First-principles data

* Cs3Pu2Br7 [Cmmm]: HSE06 computed smallest direct band-gap energy E_g,dir 0.93 eV
* Cs4VTe4 [#137]: r²SCAN+rVV10 computed smallest direct band-gap energy E_g,dir 0.39 eV, computed E_g (with SOC) 0.31 eV
* Ac2MgVO6 [#148]: HSE06 computed smallest direct band-gap energy E_g,dir 2.85 eV, computed E_g (with SOC) 2.77 eV
* Cs2RbMoBr6 [#225]: HSE06 computed smallest direct band-gap energy E_g,dir 3.53 eV
* BaSrYNbO6 [P222]: HSE06 computed smallest direct band-gap energy E_g,dir 4.58 eV, computed E_g (with SOC) 4.57 eV
* CaV2(PO4)2 [#15]: HSE06 computed smallest direct band-gap energy E_g,dir 3.35 eV
* C10H9BrO3 [P21]: HSE06 computed smallest direct band-gap energy E_g,dir 4.54 eV, computed E_g (with SOC) 4.42 eV
* KSb(NO3)F3 [#61]: HSE06 computed smallest direct band-gap energy E_g,dir 4.79 eV, computed E_g (with SOC) 4.75 eV, computed SOC-corrected minimum direct gap 4.79 eV